DFT results

Q: What does r2SCAN meta-GGA give for ThP2 [Pnma, #62]?
A: The average Th Bader charge is 2.03 e and the average P Bader charge is -1.02 e.